| Compound | Symmetry | System | Functional | Remark | Result |
|---|---|---|---|---|---|
| AlGa2La4 | R-3m | - | PBEsol | - | average volume per atom 28 Å3/atom |
| AgAl2BrO3 | Cm | keeping the AgAl2O3I lattice | HSE06 | - | calculated direct gap E_g,dir 2.192 eV |
| In2Pd | I4/mcm | - | LDA | doubtful: it includes the strain energy of another functional's geometry | heat of formation -0.4 eV atom⁻¹ |
| Li3Zn | Pm-3m | - | HSE06 | - | calculated band gap 0.0 eV |
| Mg7Sn4Zn | P-43m | - | PBEsol+D3(BJ) | - | compression modulus 49 GPa |
| Mo2W | P-1 | - | EAM (force field) | - | wavenumber of the lowest-lying optical phonon at the Brillouin zone centre (negative if imaginary) 118.6 cm⁻¹ |
| MoN3Sc | Ama2 | +4.5% biaxial strain in (100), no Poisson relaxation | DD-RSH-CAM | - | calculated band gap 1.9 eV |
| CdMg2O4Zn | P-4m2 | -0.5% [001] uniaxial strain | r2SCAN | - | average lateral strain 0.219 % |